Formula & Space group & Functional & Remark & Energy of mixing from BaRhSbF and BaIrSbF in the P4/nmm structure [meV/atom] \\
\hline
Ba$_{4}$IrRh$_{3}$Sb$_{4}$F$_{4}$ & I$\bar{4}$2m & DFT-LDA & doubtful: it includes the strain energy of another functional's geometry & -1.178 \\
Ba$_{2}$IrRhSb$_{2}$F$_{2}$ & P$\bar{4}$m2 & PET-MAD-S 1.6 (machine-learned potential) & - & -3.901 \\